Computed values

Ti₆CN₂(001) slab (P4₂/mnm, No. 136), 9.1 Å thick film | PBEsol | work function Φ 3.11 eV
TiNb₃Ga₂, film, in (010) orientation,, thickness ≈ 13 Å, indices referred to the ordered cell | HSE06 | work function Φ 4.34 eV
Sr₃As₂(100) slab (Immm, No. 71), 9.1 Å thick film | r²SCAN+rVV10 | work function Φ 2.98 eV
V₆Fe₇(101̄1) slab (R3̄m, No. 166), 3.9 Å thick film | r²SCAN+rVV10 (remark: doubtful) | work function Φ 4.21 eV